DFT results

ZrSiO₄ [No. 65] / PBE / lattice constant a 6.414 Å / lattice constant b 6.613 Å / lattice constant c 2.984 Å / density 4.810 g/cm³ / mean distance to the nearest neighbour 1.867 Å; vs measured: ZrSiO4 (tetragonal, I41/amd): density 4.56 g/cm³ (293 K)
Mn₄GaAlB₄ [No. 65] / PBEsol / magnetic moment 0.14 μB per atom
Hf2N2S [P63/mmc] / PBEsol / theoretical smallest direct gap 1.886 eV
cubic Y₂O₃ / r2SCAN (remark: doubtful: it includes the strain energy of another functional's geometry) / formation energy -3.88 eV per atom; vs measured: formation enthalpy -1905.3 kJ/mol (298 K)